DFT results

HSE06+SOC predicts that n-type carriers in iridium pernitride (IrN2) (P21/c) has a Seebeck coefficient at 900 K (doping 1e+18 per cm³) of -337 μV/K, a Seebeck coefficient at 900 K (doping 1e+19 per cm³) of -598 μV/K, a Seebeck coefficient at 900 K (doping 1e+20 per cm³) of -409 μV/K and a Seebeck coefficient at 900 K (doping 1e+21 per cm³) of -220 μV/K. r2SCAN+SOC predicts that hole carriers in delafossite AgRhO2 (R-3m) (remark: The undoped crystal's own electrons and holes change the coefficient by 10 μV/K or more up to 10¹⁸ per cm³ at 600 K and up to 10¹⁹ at 900 K, and the second set's often at heavier doping and lower temperature too. Those values, of which some even have their sign reversed, hang on the gap, and on giving electrons and holes the same relaxation time. r2SCAN usually makes a gap too narrow. HSE06 gives these bands a gap of 2.12 eV) has a Seebeck coefficient at 900 K (doping 1e+18 per cm³) of -306 μV/K, a Seebeck coefficient at 900 K (doping 1e+19 per cm³) of 220 μV/K, a Seebeck coefficient at 900 K (doping 1e+20 per cm³) of 459 μV/K and a Seebeck coefficient at 900 K (doping 1e+21 per cm³) of 270 μV/K. r2SCAN+SOC predicts that electrons in Ti2TeSe6 (C2/m) (remark: The undoped crystal's own electrons and holes change the coefficient by 10 μV/K or more up to 10¹⁹ per cm³ at 300 K, up to 10²⁰ at 600 K and up to 10²¹ at 900 K, and the second set's often at heavier doping and lower temperature too. Those values, of which some even have their sign reversed, hang on the gap, and on giving electrons and holes the same relaxation time. r2SCAN usually makes a gap too narrow. HSE06 gives these bands a gap of 0.38 eV) has a Seebeck coefficient at 900 K (doping 1e+18 per cm³) of 15 μV/K, a Seebeck coefficient at 900 K (doping 1e+19 per cm³) of 9 μV/K, a Seebeck coefficient at 900 K (doping 1e+20 per cm³) of -53 μV/K and a Seebeck coefficient at 900 K (doping 1e+21 per cm³) of -158 μV/K. HSE06+SOC gives n-type carriers in ThCr2Si2-type BaZn2P2 a Seebeck coefficient at 900 K (doping 1e+18 per cm³) of -216 μV/K, a Seebeck coefficient at 900 K (doping 1e+19 per cm³) of -304 μV/K and a Seebeck coefficient at 900 K (doping 1e+20 per cm³) of -142 μV/K. r2SCAN+SOC predicts that electrons in CdBe2Se3 (Fdd2) has a Seebeck coefficient at 900 K (doping 1e+18 per cm³) of -524 μV/K, a Seebeck coefficient at 900 K (doping 1e+19 per cm³) of -332 μV/K, a Seebeck coefficient at 900 K (doping 1e+20 per cm³) of -175 μV/K and a Seebeck coefficient at 900 K (doping 1e+21 per cm³) of -78 μV/K. r2SCAN+SOC gives n-type carriers in barium zirconium titanium oxide (Ba3Zr2TiO9) (P-3m1) a Seebeck coefficient at 900 K (doping 1e+18 per cm³) of -760 μV/K, a Seebeck coefficient at 900 K (doping 1e+19 per cm³) of -562 μV/K, a Seebeck coefficient at 900 K (doping 1e+20 per cm³) of -365 μV/K and a Seebeck coefficient at 900 K (doping 1e+21 per cm³) of -174 μV/K. r2SCAN+SOC predicts that holes in C8H6CdClN3O3S (P21) has a Seebeck coefficient at 900 K (doping 1e+18 per cm³) of 758 μV/K, a Seebeck coefficient at 900 K (doping 1e+19 per cm³) of 560 μV/K, a Seebeck coefficient at 900 K (doping 1e+20 per cm³) of 361 μV/K and a Seebeck coefficient at 900 K (doping 1e+21 per cm³) of 162 μV/K. r2SCAN+SOC gives hole carriers in orthorhombic barium orthosilicate a Seebeck coefficient at 900 K (doping 1e+18 per cm³) of 838 μV/K, a Seebeck coefficient at 900 K (doping 1e+19 per cm³) of 640 μV/K, a Seebeck coefficient at 900 K (doping 1e+20 per cm³) of 442 μV/K and a Seebeck coefficient at 900 K (doping 1e+21 per cm³) of 242 μV/K. r2SCAN+SOC gives n-type carriers in antimony phosphate (SbPO4) (P21/m) a Seebeck coefficient at 900 K (doping 1e+18 per cm³) of -809 μV/K, a Seebeck coefficient at 900 K (doping 1e+19 per cm³) of -610 μV/K, a Seebeck coefficient at 900 K (doping 1e+20 per cm³) of -412 μV/K and a Seebeck coefficient at 900 K (doping 1e+21 per cm³) of -217 μV/K. r2SCAN+SOC gives hole carriers in orthorhombic iron ditelluride (remark: The undoped crystal's own electrons and holes change the coefficient by 10 μV/K or more up to 10¹⁹ per cm³ at 600 K and up to 10²⁰ at 900 K, and the second set's often at heavier doping and lower temperature too. Those values hang on the gap, and on giving electrons and holes the same relaxation time. r2SCAN usually makes a gap too narrow) a Seebeck coefficient at 900 K (doping 1e+18 per cm³) of 70 μV/K, a Seebeck coefficient at 900 K (doping 1e+19 per cm³) of 132 μV/K, a Seebeck coefficient at 900 K (doping 1e+20 per cm³) of 217 μV/K and a Seebeck coefficient at 900 K (doping 1e+21 per cm³) of 104 μV/K. r2SCAN+SOC gives electrons in Cu2MgSnSe4 (P-42m) (remark: The undoped crystal's own electrons and holes change the coefficient by 10 μV/K or more up to 10¹⁹ per cm³ at 300 K, up to 10²⁰ at 600 K and up to 10²⁰ at 900 K, and the second set's often at heavier doping and lower temperature too. Those values, of which some even have their sign reversed, hang on the overlap, and on giving electrons and holes the same relaxation time. r2SCAN can close a real gap. HSE06 gives these bands a gap of 0.40 eV) a Seebeck coefficient at 900 K (doping 1e+18 per cm³) of -11 μV/K, a Seebeck coefficient at 900 K (doping 1e+19 per cm³) of -16 μV/K and a Seebeck coefficient at 900 K (doping 1e+20 per cm³) of -54 μV/K. HSE06+SOC gives holes in HfCuGe (I4/mmm) a Seebeck coefficient at 900 K (doping 1e+18 per cm³) of -3 μV/K, a Seebeck coefficient at 900 K (doping 1e+19 per cm³) of -3 μV/K, a Seebeck coefficient at 900 K (doping 1e+20 per cm³) of -3 μV/K and a Seebeck coefficient at 900 K (doping 1e+21 per cm³) of -3 μV/K.